Calculated properties

formula & space group & system & method & remark & result \\
\hline
TiCoPtAl & Pmma & +1.5% uniaxial strain along [010], other dimensions held & EAM (force field) & - & total energy per atom referenced to zero strain 2.016 meV per atom; uniaxial tensile stress (negative in compression) 2.912 GPa \\
NiRu$_{5}$Si$_{6}$ & No. 12 & +2% strain along [010], no Poisson relaxation & SevenNet-l3i5 (machine-learned potential) & - & total energy per atom referenced to zero strain 5.856 meV per atom; uniaxial tensile stress (negative in compression) 7.210 GPa \\
RuTiSi & No. 62 & -2% axial strain in the [010] direction & hybrid DFT (HSE06) & - & total energy per atom referenced to zero strain 3.580 meV per atom; uniaxial tensile stress (negative in compression) -3.780 GPa \\
Mg3TiRh4 & P4/mmm & +3.6% uniaxial strain along [001] & DFT-PBEsol & doubtful & total energy per atom referenced to zero strain 6.943 meV per atom \\
Ti$_{2}$LaNaO$_{6}$ & No. 123 & +1.6% strain along [110], no Poisson relaxation & DFT-PBEsol & - & total energy per atom referenced to zero strain 2.862 meV per atom; uniaxial tensile stress (negative in compression) 4.971 GPa \\
Sn$_{2}$Li$_{2}$La$_{3}$ & No. 71 & under biaxial strain of +2.4% in the (001) plane & PET-MAD-S 1.6 (machine-learned potential) & - & total energy per atom referenced to zero strain 9.096 meV per atom; half-trace of the in-plane stress tensor (compression negative) 2.015 GPa \\
GaNiMgO$_{4}$ & No. 74 & under biaxial strain of +1% in the (100) plane, other dimensions fixed & MACE-MPA-0 (machine-learned potential) & - & total energy per atom referenced to zero strain 2.365 meV per atom; half-trace of the in-plane stress tensor (compression negative) 3.593 GPa \\
LaBiO4 & C2/c & -1% uniaxial strain along [010] & DFT-PBEsol & - & total energy per atom referenced to zero strain 0.676 meV per atom; uniaxial tensile stress (negative in compression) -1.260 GPa \\
Si & Ia-3 & +3% uniaxial strain along [110] & hybrid DFT (HSE06) & - & total energy per atom referenced to zero strain 8.712 meV per atom; uniaxial tensile stress (negative in compression) 5.102 GPa \\
Sc$_{2}$Sr$_{2}$O$_{5}$ & No. 123 & under biaxial strain of -1.5% in the (100) plane & DFT-PBEsol & - & total energy per atom referenced to zero strain 2.183 meV per atom; half-trace of the in-plane stress tensor (compression negative) -1.708 GPa \\
Zn$_{3}$MgSTe$_{3}$ & No. 38 & -1% axial strain in the [100] direction & PET-OMat-S (machine-learned potential) & - & total energy per atom referenced to zero strain 0.458 meV per atom; uniaxial tensile stress (negative in compression) -0.517 GPa \\
Ca$_{3}$BaGe$_{4}$O$_{12}$ & No. 6 & under biaxial strain of -1.2% in the (100) plane & PET-OMat-S (machine-learned potential) & doubtful & total energy per atom referenced to zero strain 3.456 meV per atom; half-trace of the in-plane stress tensor (compression negative) -4.187 GPa \\
Ni$_{3}$Nb & No. 59 & applied [010]–[100] shear of +0.75% & MACE-MPA-0 (machine-learned potential) & - & total energy per atom referenced to zero strain 0.175 meV per atom; stress in shear 0.598 GPa \\
NbOBrI2 & C2/m & -1% biaxial strain in the (010) plane & MACE-MPA-0+D3(BJ) (machine-learned potential) & - & total energy per atom referenced to zero strain 0.626 meV per atom; half-trace of the in-plane stress tensor (compression negative) -0.359 GPa \\
ordered Si$_{0.5}$Ge$_{0.4}$Sn$_{0.1}$ & No. 44 & +1.2% axial strain in the [001] direction & GFN1-xTB (tight binding) & - & total energy per atom referenced to zero strain 0.755 meV per atom; uniaxial tensile stress (negative in compression) 0.868 GPa \\
low quartz (SiO$_{2}$) & - & applied [11-20]–[0001] shear of +2.4% & MACE-MPA-0 (machine-learned potential) & - & total energy per atom referenced to zero strain 1.261 meV per atom; stress in shear 1.248 GPa \\